First-principles data

Calculations on Ag3TaS4 [P-43m] with r2SCAN meta-GGA yield a ρ of 4.67 g/cm^3, an energy above the lowest-energy combination of other phases of -20 meV/atom and an energy of cohesion of 4.12 eV/atom.

Calculations on Ti13Ni2 [P-1] with r²SCAN+rVV10 yield a ρ of 5.11 g/cm^3, an energy above the lowest-energy combination of other phases of 42 meV/atom, an energy of cohesion of 4.98 eV/atom and an electronic density of states at the Fermi level N(EF) of 1.03 per eV per atom.

With r²SCAN+rVV10, we obtain for Y10In3Bi3 [P-62m] a ρ of 6.68 g/cm^3, an energy above the lowest-energy combination of other phases of -26 meV/atom, an energy of cohesion of 4.44 eV/atom and an electronic density of states at the Fermi level N(EF) of 0.42 per eV per atom.

With r²SCAN+U, we obtain for CdNi2O4 [I41/amd] a ρ of 6.35 g/cm^3 and an energy above the lowest-energy combination of other phases of 29 meV/atom.

With r2SCAN meta-GGA, we obtain for Cu2MgSnS4 [P-42m] a ρ of 4.02 g/cm^3, an energy above the lowest-energy combination of other phases of 23 meV/atom and an energy of cohesion of 3.80 eV/atom.

With r²SCAN+U, we obtain for CuNi3O4 [Cmmm] a ρ of 6.79 g/cm^3 and an energy above the lowest-energy combination of other phases of 35 meV/atom.

With r²SCAN+rVV10, we obtain for NiRhGe [Pnma] a ρ of 10.23 g/cm^3, an energy above the lowest-energy combination of other phases of -22 meV/atom, an energy of cohesion of 5.37 eV/atom and an electronic density of states at the Fermi level N(EF) of 0.67 per eV per atom.

Calculations on HfCu2 [I4/mmm] with r2SCAN meta-GGA yield a ρ of 11.40 g/cm^3, an energy above the lowest-energy combination of other phases of 60 meV/atom, an energy of cohesion of 4.84 eV/atom and an electronic density of states at the Fermi level N(EF) of 0.47 per eV per atom.